1. Pt(CH₃)₂(CO)₂ on Pt(111): r2SCAN+rVV10//rev-vdW-DF2 (remark: the same calculation in rev-vdW-DF2 missed its lab check) E_ads (negative if bound) -3.23 eV, ΔE_form (ref. Pt(s), CH₄(g), H₂O(g), H₂(g)) 3.77 eV
2. BCl₃/a-Ta₂O₅ with 4.7 surface OH groups per nm², molecularly adsorbed at 0.79 per nm²: r2SCAN+rVV10 (remark: not checked against measurements; one small patch, and a learned potential made the glass; the surface is metastable, as it has a lower form) adsorption energy E_ads (negative = exothermic) -1.66 eV
3. EtOH adsorbed on hydroxylated monoclinic ZrO2(001), with 7.5 bridging OH per nm², molecularly adsorbed at 0.93 per nm²: r2SCAN+rVV10 (remark: not checked against measurements) adsorption energy E_ads (negative = exothermic) -1.15 eV
4. CO adsorbed on Al/Co-terminated CoAl(110) precovered with 6.6 AlCl per nm², 0.91 nm² cell: r2SCAN+rVV10//rev-vdW-DF2 (remark: the same calculation in rev-vdW-DF2 missed its lab check on clean surfaces; the slab's lower magnetic state isn't used) E_ads (negative if bound) -2.42 eV, coverage-induced change in adsorption energy from the clean surface (positive if weaker) 0.10 eV
5. Ru(hfac)2(CO)2 adsorbed on Ru(0001) precovered with 0.6 hfac per nm², 1.59 nm² cell, hfac: hexafluoroacetylacetonate: r2SCAN+rVV10//rev-vdW-DF2 (remark: the same calculation in rev-vdW-DF2 missed its lab check on clean surfaces; an adsorbed state may be short-lived) E_ads (negative if bound) -4.45 eV, coverage-induced change in adsorption energy from the clean surface (positive if weaker) 0.01 eV
6. CH₃C(CH₃)NCHCH₂ surface species on a Ni₂Al₃(101̄1) slab with aluminum termination: optB88-vdW//rev-vdW-DF2 (remark: the same calculation in rev-vdW-DF2 missed its lab check) E_ads (negative if bound) -2.97 eV, formation energy taking CH₄(g), NH₃(g) and H₂(g) as reference states 2.82 eV
7. aniline adsorbed on bare Ge(111), with adatoms and rest atoms (2×2), molecularly adsorbed at 0.60 per nm²: r2SCAN+rVV10 (remark: this method missed its lab check; a bond of the surface opens) adsorption energy E_ads (negative = exothermic) -0.86 eV
8. SiH₃CH₃ adsorbed on the CH₃-precovered Si-terminated NbSi₂(101̄2) surface (7.8 CH₃/nm²), in-plane cell area 1.53 nm²: RPBE//rev-vdW-DF2 (remark: the same calculation in rev-vdW-DF2 missed its lab check on clean surfaces; the surface itself rearranges; may include a further rebuilding of the surface) E_ads (negative if bound) 0.11 eV
9. SiH₂I₂ adsorbed on Si-terminated MnP-type RhSi(011) (axes b < a < c) precovered with 8.2 I per nm², in-plane cell area 1.58 nm²: r2SCAN+rVV10//rev-vdW-DF2 (remark: the same calculation in rev-vdW-DF2 missed its lab check on clean surfaces) E_ads (negative if bound) -0.58 eV
10. GaN(101̄0) with one OH on each top Ga and one H on each top N, with adsorbed CF₂, molecularly adsorbed at 1.01 per nm²: HSE06-D3//r2SCAN+rVV10 (remark: not checked against measurements; at best metastable, as a reacted form is lower in r2SCAN+rVV10; a bond of the surface opens) adsorption energy E_ads (negative = exothermic) -1.05 eV
11. Si₂H₆ on Si-terminated tetragonal WSi₂(112) with 14.5 preadsorbed F atoms per nm², in-plane cell area 1.24 nm²: r2SCAN+rVV10//rev-vdW-DF2 (remark: the same calculation in rev-vdW-DF2 missed its lab check on clean surfaces; the surface itself rearranges; the layer rearranges into a lower form than its reference; the layer has a lower arrangement that the search missed; may include a further rebuilding of the surface) E_ads (negative if bound) -0.33 eV, coverage-induced change in adsorption energy from the clean surface (positive if weaker) 0.06 eV
12. SiHCl₃ adsorbed on the PF₃-precovered Si-terminated NiSi₂(111) surface (1.7 PF₃/nm²), in-plane cell area 1.15 nm²: rev-vdW-DF2 (remark: this method missed its lab check on clean surfaces) E_ads (negative if bound) -0.44 eV, coverage-induced change in adsorption energy from the clean surface (positive if weaker) -0.04 eV
13. CoCp(CO)2 adsorbed on bare β-Si3N4(0001), molecularly adsorbed at 0.67 per nm²: RPBE-D3//r2SCAN+rVV10 (remark: not checked against measurements; the surface is metastable, as it has a lower form) adsorption energy E_ads (negative = exothermic) -5.21 eV
14. trisilylamine adsorbed on a free monolayer of WSe2, molecularly adsorbed at 0.66 per nm²: ωB97M-V//r2SCAN+rVV10 (remark: not checked against measurements) adsorption energy E_ads (negative = exothermic) -0.60 eV
15. Ti(OiPr)4 adsorbed on fluorinated bixbyite Y2O3(111), with 3.1 bridging F per nm², molecularly adsorbed at 0.52 per nm²: ωB97M-V//r2SCAN+rVV10 (remark: not checked against measurements) adsorption energy E_ads (negative = exothermic) -3.43 eV
16. CH3COOH on the clean Au(111) surface, molecularly adsorbed at 0.86 per nm²: r2SCAN+rVV10 (remark: this method missed its lab check; the real surface's reconstruction is left out) adsorption energy E_ads (negative = exothermic) -0.52 eV
17. SiCl₃CH₃ adsorbed on Ti₅Si₃(0001) exposing both Si and Ti atoms: optB88-vdW//rev-vdW-DF2 (remark: the same calculation in rev-vdW-DF2 missed its lab check; the program warned about an electronic state) E_ads (negative if bound) -1.09 eV, formation energy w.r.t. CH₄(g) + SiH₄(g) + HCl(g) + H₂(g) -3.55 eV
18. NH₂ on bare TiO₂ anatase (001), molecularly adsorbed at 0.78 per nm²: rev-vdW-DF2//r2SCAN+rVV10 (remark: not checked against measurements; the real surface's reconstruction is left out; the surface is metastable, as it has a lower form; a bond of the surface opens) adsorption energy E_ads (negative = exothermic) -1.67 eV
19. HCHO* on F-precovered Rh(111), 11.9 F nm⁻², in-plane cell area 1.01 nm²: RPBE//rev-vdW-DF2 (remark: the same calculation in rev-vdW-DF2 missed its lab check on clean surfaces) E_ads (negative if bound) -0.36 eV, coverage-induced change in adsorption energy from the clean surface (positive if weaker) -0.02 eV
20. Si3H8 adsorbed on Si-terminated CoSi2(111) precovered with 4.0 (Cp) per nm², 1.49 nm² cell: optB88-vdW//rev-vdW-DF2 (remark: the same calculation in rev-vdW-DF2 missed its lab check on clean surfaces; the layer has a lower arrangement that the search missed) E_ads (negative if bound) -0.74 eV
21. Al(N(CH3)2)3 adsorbed on Al/Ni-terminated NiAl(110) precovered with 1.2 iPr-dad per nm², 1.64 nm² cell, iPr-dad: 1,4-diisopropyl-1,4-diazabutadiene: rev-vdW-DF2 (remark: this method missed its lab check on clean surfaces) E_ads (negative if bound) -2.07 eV, coverage-induced change in adsorption energy from the clean surface (positive if weaker) 0.50 eV
22. Ta(NtBu)(NEt2)3 adsorbed on Si0.5Ge0.5(100), with OH on each dimer's Si and H on its Ge, on alternate sides of the row, molecularly adsorbed at 0.41 per nm²: r2SCAN+rVV10 (remark: not checked against measurements; one random arrangement of the alloy) adsorption energy E_ads (negative = exothermic) -1.14 eV
23. HBr adsorbed on α-cristobalite SiO2(101) with 4.9 Cl per nm², coverage 0.61 per nm², intact: RPBE-D3//r2SCAN+rVV10 (remark: not checked against measurements) adsorption energy E_ads (negative = exothermic) -0.13 eV
24. N₂H₄ on the fluorinated rutile SnO₂(110) surface carrying 4.7 terminal and 4.7 bridging F atoms per nm², molecularly adsorbed at 0.78 per nm²: RPBE-D3//r2SCAN+rVV10 (remark: not checked against measurements; depends on the slab's thickness) adsorption energy E_ads (negative = exothermic) -1.26 eV